Computed values

FeTeS (Pmn2_1, #31), (100) slab, t_film = 7.2 Å by LDA+U (remark: doubtful) -> IP 5.22 eV
Sc2SeTe2, ultrathin sheet by LAK (remark: doubtful) -> IP 5.64 eV
ZrTiO4 (Pmn2_1, #31), (100) slab, t_film = 3.9 Å by HSE06 -> IP 8.66 eV
ZB GaAs, (110) slab, t_film = 16.3 Å by HSE06@PBE -> IP 5.25 eV; vs expt.: ionisation energy 5.47 eV (single crystal, (110) face, cleaved surface, photoelectric yield spectra)
BiSbSe2Te (P2/m, #10), ultrathin sheet, 1 ML by LDA -> IP 5.69 eV
SnPtTe4, (110) surface slab, approximately 11 Å thick, {100} in cubic notation by BLYP -> IP 4.54 eV
tetradymite-type Sb2SeTe2 (R-3m), sheet, 2 layers by revPBE+D3 -> IP 4.70 eV
3C-SiC (F-43m, #216), (110) slab, H-terminated 9.3 Å slab by PBE -> IP 5.09 eV
TiVO4 (Cmmm, #65), (010) slab, t_film = 6.6 Å by r²SCAN -> IP 5.75 eV
MgSiO3 (C2/m, #12), (001) slab, t_film = 11.0 Å by PBEsol -> IP 6.13 eV
rock-salt SrS, (001) slab, t_film = 14.9 Å by PBEsol -> IP 4.57 eV
Ga2Al2P3Cl3, (100) film, about 10 Å thick (on the ordered crystal's own axes), with Sb for the outermost P by LAK -> IP 5.24 eV
In2SeS (P-3m1), sheet, 2 layers by HSE06@PBE -> IP 6.43 eV
GeC (P6_3/mmc, #194), ultrathin sheet, number of layers: 3 by rSCAN -> IP 5.16 eV
Bi2Te3 (R-3m), sheet, 1 layer by PBE+D3(BJ) -> IP 5.37 eV; vs expt.: Bi2Te3 (R-3m): ionisation energy 5.3 eV (photoemission threshold)
InAl2GaAs3Sb (Cm), (010) surface, 8.3 Å film by PBEsol -> IP 5.05 eV
AlTaO4 (I4_1md, #109), (110) slab, t_film = 6.9 Å by LDA -> IP 8.23 eV
W2S3Se (Pmc2_1, #26), ultrathin sheet, 1 ML by rev-vdW-DF2 (remark: doubtful) -> IP 5.93 eV
Sc3AlN4 (R-3m), (11-20) surface, 7.7 Å film by r²SCAN+D3(BJ)-ATM -> IP 3.43 eV
Ga2NAs (P3m1), (11-20) surface, 3.6 Å film by PBEsol -> IP 5.32 eV
Ta2O5 (Cmmm, #65), (010) slab, t_film = 13.0 Å by RPBE -> IP 5.43 eV
W2SSe2Te (Cm), sheet, 1 layer by rev-vdW-DF2 (remark: doubtful) -> IP 4.97 eV
Sn2SSe (Pmc2_1, #26), ultrathin sheet, 1 ML by rev-vdW-DF2 -> IP 4.57 eV
BiSbS3 (P2_1/m, #11), ultrathin sheet, number of layers: 3 by HSE06@PBE -> IP 6.08 eV